Computed values

According to DFT-HSE06, a complex of a Si dopant on a Hf site and a Ti dopant on a Hf site in baddeleyite-type HfO2 (charge -1, spin 1/2, about C1 symmetry, nucleus: O with 1 Ti at 2.07 Å and 3 Hf at 2.17 to 2.26 Å, 2.07 Å from the atom with the most spin) has a ¹⁷O hyperfine coupling (A_xx + A_yy + A_zz)/3 of 2.48 MHz, an anisotropic ¹⁷O hyperfine coupling constant b (A∥ = a + 2b) of -1.49 MHz, a ∫(ρ↑ − ρ↓) dV over the atom's Voronoi cell of 0.009 electrons and a l = 1 component of the spin population in the atom's PAW sphere of -0.003 electrons.